GaCoSc2Se [P4/nmm] was studied in DFT-r2SCAN, where its mean Bader charge (Sc) equals 1.55 e, its mean Bader charge (Co) equals -0.64 e, its mean Bader charge (Ga) equals -0.92 e and its mean Bader charge (Se) equals -1.54 e.
BaMg2Si2O7 [C2/c] was studied in DFT-r2SCAN, where its mean Bader charge (Ba) equals 1.68 e, its mean Bader charge (Mg) equals 1.76 e, its mean Bader charge (Si) equals 3.31 e and its mean Bader charge (O) equals -1.69 e.